{"formula": "As2O3", "sg": "P21/c", "xc": "DFT (PBE)", "density [g/cm³]": 3.46, "energy above competing phases [meV/atom]": 7, "cohesive energy [eV/atom]": 4.25, "lab value": "As2O3 (phase not stated): cohesive energy 4.16 eV per atom (heats of formation); As2O3 (phase not stated): density 3.865 g/cm³ (289 K, specific gravity 60/60 F)"}
{"formula": "NiMo2O7", "sg": "R-3", "xc": "r2SCAN+U", "density [g/cm³]": 3.34}
{"formula": "Li2RhH3", "sg": "Cmmm", "xc": "DFT (r2SCAN)", "density [g/cm³]": 4.12, "energy above competing phases [meV/atom]": 24, "cohesive energy [eV/atom]": 3.02, "states at Fermi level [per eV per atom]": 0.13}
{"formula": "Lu2CSe", "sg": "P63/mmc, #194", "xc": "r2SCAN+rVV10", "density [g/cm³]": 9.97, "cohesive energy [eV/atom]": 6.33, "states at Fermi level [per eV per atom]": 0.03}
{"formula": "CsRh3SnS2", "sg": "R-3m, #166", "xc": "DFT (r2SCAN)", "density [g/cm³]": 5.69, "energy above competing phases [meV/atom]": 196, "cohesive energy [eV/atom]": 4.24, "states at Fermi level [per eV per atom]": 0.49}
{"formula": "Ni3O4", "sg": "Cmmm, #65", "xc": "r2SCAN+U", "density [g/cm³]": 5.75}
{"formula": "Cs3BiF6", "sg": "R-3", "xc": "DFT (r2SCAN)", "density [g/cm³]": 4.42, "energy above competing phases [meV/atom]": 15, "cohesive energy [eV/atom]": 3.78}
{"formula": "NaBa2NpO6", "sg": "Fm-3m, #225", "xc": "DFT (r2SCAN)", "density [g/cm³]": 6.69, "energy above competing phases [meV/atom]": -20, "cohesive energy [eV/atom]": 5.55}
{"formula": "MgAlTa2N5", "sg": "Cm, #8", "xc": "DFT (r2SCAN)", "density [g/cm³]": 8.18, "cohesive energy [eV/atom]": 6.23}
{"formula": "WRu2B", "sg": "Cmcm, #63", "xc": "DFT (r2SCAN)", "density [g/cm³]": 13.64, "energy above competing phases [meV/atom]": 8, "cohesive energy [eV/atom]": 6.89, "states at Fermi level [per eV per atom]": 0.79}
{"formula": "Cu3Ru4O12", "sg": "P-1, #2", "xc": "DFT (r2SCAN)", "density [g/cm³]": 6.47, "energy above competing phases [meV/atom]": 85, "cohesive energy [eV/atom]": 4.67, "states at Fermi level [per eV per atom]": 0.09}
{"formula": "P4O9", "sg": "R-3, #148", "xc": "r2SCAN+D4", "density [g/cm³]": 2.60}
{"formula": "BaRu2Ge2", "sg": "I4/mmm, #139", "xc": "DFT (PBE)", "density [g/cm³]": 7.49, "energy above competing phases [meV/atom]": 20, "cohesive energy [eV/atom]": 5.01, "states at Fermi level [per eV per atom]": 0.40}
{"formula": "Fe2F5", "sg": "C2/c, #15", "xc": "r2SCAN+U+rVV10", "density [g/cm³]": 3.94, "energy above competing phases [meV/atom]": 37}
{"formula": "Fe2Co4AlSi", "sg": "P4/mmm", "xc": "DFT (PBE)", "density [g/cm³]": 7.35, "energy above competing phases [meV/atom]": -11, "cohesive energy [eV/atom]": 5.11, "states at Fermi level [per eV per atom]": 0.29}
{"formula": "RbCr2RuO8", "sg": "C2/m, #12", "xc": "DFT (r2SCAN)", "density [g/cm³]": 3.66, "energy above competing phases [meV/atom]": 16, "cohesive energy [eV/atom]": 4.84}
{"formula": "AgMoF8", "sg": "P31c, #159", "xc": "r2SCAN+U", "density [g/cm³]": 3.71, "energy above competing phases [meV/atom]": 93}
{"formula": "LiSr2NiO4", "sg": "I4/mmm, #139", "xc": "r2SCAN+U", "density [g/cm³]": 4.81, "energy above competing phases [meV/atom]": 52}
{"formula": "Ti7B10C2", "sg": "P-6m2, #187", "xc": "DFT (PBE)", "density [g/cm³]": 4.58, "energy above competing phases [meV/atom]": 4, "cohesive energy [eV/atom]": 7.08, "states at Fermi level [per eV per atom]": 0.12}
{"formula": "TlBCl4", "sg": "P-1, #2", "xc": "r2SCAN+rVV10", "density [g/cm³]": 3.70, "energy above competing phases [meV/atom]": 61, "cohesive energy [eV/atom]": 3.48}
{"formula": "L21 Ni2HfGa", "xc": "DFT (PBE)", "density [g/cm³]": 10.76, "energy above competing phases [meV/atom]": 14, "cohesive energy [eV/atom]": 5.18, "states at Fermi level [per eV per atom]": 0.73}
{"formula": "Sr3YFe4O12", "sg": "Amm2, #38", "xc": "r2SCAN+U", "density [g/cm³]": 5.25, "energy above competing phases [meV/atom]": 83, "states at Fermi level [per eV per atom]": 0.11}
{"formula": "PrHg4Zn2", "sg": "I4/mmm", "xc": "DFT (r2SCAN)", "density [g/cm³]": 11.72, "energy above competing phases [meV/atom]": 144, "states at Fermi level [per eV per atom]": 0.43}
{"formula": "RbAlH2", "sg": "Cmcm", "xc": "DFT (r2SCAN)", "density [g/cm³]": 2.23, "energy above competing phases [meV/atom]": -2, "cohesive energy [eV/atom]": 2.50}
{"formula": "FeCoRh2", "sg": "Fm-3m", "xc": "DFT (r2SCAN)", "density [g/cm³]": 10.09, "cohesive energy [eV/atom]": 5.17, "states at Fermi level [per eV per atom]": 0.70}
{"formula": "Cs3AuSe2", "sg": "R-3c, #167", "xc": "r2SCAN+rVV10", "density [g/cm³]": 4.84, "energy above competing phases [meV/atom]": -35, "cohesive energy [eV/atom]": 3.05}
{"formula": "AuTlSb", "sg": "Pnma, #62", "xc": "DFT (r2SCAN)", "density [g/cm³]": 10.84, "energy above competing phases [meV/atom]": 84, "cohesive energy [eV/atom]": 2.72, "states at Fermi level [per eV per atom]": 0.41}
{"formula": "YUO4", "sg": "Fddd", "xc": "DFT (PBE)", "density [g/cm³]": 8.31, "energy above competing phases [meV/atom]": 12, "cohesive energy [eV/atom]": 7.26}
{"formula": "TcCo2RuP2", "sg": "Pmn21, #31", "xc": "DFT (r2SCAN)", "density [g/cm³]": 9.01, "energy above competing phases [meV/atom]": 1, "cohesive energy [eV/atom]": 5.31, "states at Fermi level [per eV per atom]": 0.40}
{"formula": "NaMnO2", "sg": "C2/c, #15", "xc": "DFT (r2SCAN)", "density [g/cm³]": 4.34, "energy above competing phases [meV/atom]": 39, "cohesive energy [eV/atom]": 4.53, "lab value": "NaMnO2 (β, Pmmn): density 4.2 g/cm³"}
{"formula": "PtAlSn", "sg": "F-43m, #216", "xc": "DFT (r2SCAN)", "density [g/cm³]": 9.65, "cohesive energy [eV/atom]": 4.88, "states at Fermi level [per eV per atom]": 0.331}
{"formula": "Fe5InO9", "sg": "P321, #150", "xc": "DFT (r2SCAN)", "density [g/cm³]": 5.69, "energy above competing phases [meV/atom]": 46, "cohesive energy [eV/atom]": 5.09}